First-principles data

[DFT-r2SCAN] HfAuAl (#216): mass per unit volume = 10.95 g/cm^3, ΔE vs. competing phases = 20 meV atom⁻¹, crystal binding energy relative to isolated atoms = 5.06 eV atom⁻¹
[r2SCAN+rVV10] ClF2 (#2): mass per unit volume = 2.48 g/cm^3, ΔE vs. competing phases = 52 meV atom⁻¹, crystal binding energy relative to isolated atoms = 1.65 eV atom⁻¹
[DFT-PBEsol] PbF2 (#190): mass per unit volume = 8.59 g/cm^3 [observed: PbF2 (phase not stated): density = 8.24 g/cm³ (293 K, one of two values)]
[r2SCAN+rVV10] CaLa2Os2Be2 (I4/mmm): mass per unit volume = 7.04 g/cm^3, crystal binding energy relative to isolated atoms = 5.19 eV atom⁻¹, density of states at the Fermi energy = 0.57 per eV per atom